{"formula": "ordered Ta0.5Nb0.5SSe", "case": "nanosheet, +0.8% biaxial strain in its plane", "xc": "AM05", "work function φ [eV]": 4.92}
{"formula": "ordered Zr0.5Ti0.5Te2", "case": "nanosheet, +1.2% biaxial strain in its plane", "xc": "HSE06", "calculated band gap [eV]": 0.00}
{"formula": "SnPbBr6", "sg": "R3", "xc": "PBE+D3(BJ)", "calculated smallest valence-to-conduction band gap at the same k-point [eV]": 1.610}
{"formula": "GdFeO3-type ZrBaS3", "case": "+3% biaxial strain in the (010) plane, other dimensions held", "xc": "GGA-PBE", "electron band mass [m₀]": 0.31}
{"formula": "ordered Cd0.25Zn0.75Te", "sg": "Cm", "xc": "GGA-PBEsol", "hole conductivity effective mass (directional harmonic mean) [m₀]": 0.175}
{"formula": "Mg2ZnO3", "sg": "P-3m1", "case": "+2% uniaxial strain along [0001], other dimensions held", "xc": "rigid-ion Morse (force field)", "remark": "without LO-TO splitting", "ω_max(Γ) [cm^-1]": 693}
{"formula": "Nb2CuAl", "sg": "Pmmm", "xc": "SCAN", "DOS near EF (about ±0.2 eV) [states/eV per atom]": 0.553, "mean Fermi speed [10⁵ m/s]": 4.281}
{"formula": "ordered K0.5Cs0.5Cl0.5I0.5", "sg": "P4/mmm", "xc": "GLLB-SC", "remark": "doubtful", "hole conductivity effective mass (directional harmonic mean) [m₀]": 1.096}
{"formula": "NbTi3HfN5", "sg": "R3m", "xc": "SevenNet-0 (machine-learned potential)", "remark": "without LO-TO splitting", "ω_max(Γ) [cm^-1]": 570}
{"formula": "NbTaCN", "sg": "Cm", "xc": "PET-MAD-S 1.6 (machine-learned potential)", "formation energy from the elements [eV/atom]": -0.92}
{"formula": "ordered CdS0.5Se0.5", "sg": "P4/mmm", "case": "+1.6% uniaxial strain along [001], other dimensions held", "xc": "GGA-PBEsol", "E_strained − E_unstrained [meV per atom]": 1.760, "uniaxial stress (tension positive) [GPa]": 1.977}
{"formula": "MoWO6", "sg": "P4/mmm", "case": "+0.5% biaxial strain in the (001) plane", "xc": "GGA-PBE", "volume per atom [Å^3/atom]": 14.1}